Simulation summary

Task: estimate the PBE+U result for Cu2Mn3NbO8 (P63mc).
Answer: net magnetic moment 0.86 μB/atom

Task: estimate the DFT-PBE result for TiMo (Cmmm) (-0.5% biaxial strain in the (001) plane).
Answer: lattice constant a 3.162 Å, lattice constant b 4.644 Å, lattice constant c 4.323 Å, density 7.524 g/cm³, mean distance to the nearest neighbour 2.678 Å and shortest distance from Ti to its first shell of neighbours 2.678 Å

Task: estimate the DFT-PBEsol result for orthorhombic HfZr2TiS8 (Amm2).
Answer: volume 23.0 Å³/atom

Task: estimate the DFT-r2SCAN result for tetragonal lead zirconium oxide (I4/m) (on the lattice of PbTiO3).
Answer: mean electron effective mass 0.35 m_e

Q: What does WC give for trigonal GaScO3 (P3m1)?
A: The hole mass (harmonic mean over directions) is 0.900 m_e.

Q: What does DFT-PBE give for trigonal Sn4Pb9Si3 (P3m1) (remark: doubtful: it includes the strain energy of another functional's geometry)?
A: The formation energy is 0.32 eV/atom.

Q: What does GW (G0W0@PBE) give for wurtzite GaAs (P63mc) (-1.5% uniaxial strain along [11-20])?
A: The computed band gap is 1.35 eV.
When unstrained GaAs (cubic, F-43m) is measured, the band gap is 1.35 eV.

Task: estimate the MACE-MPA-0 (machine-learned potential) result for monoclinic InCu7O4 (C2/m).
Answer: shear modulus (Hill average) 8.02 GPa, Young's modulus (Hill average) 23.13 GPa, Poisson's ratio (Hill average) 0.441, longitudinal speed of sound in a polycrystal 3.575 km/s, transverse speed of sound in a polycrystal 1.159 km/s and elastic Debye temperature 161.3 K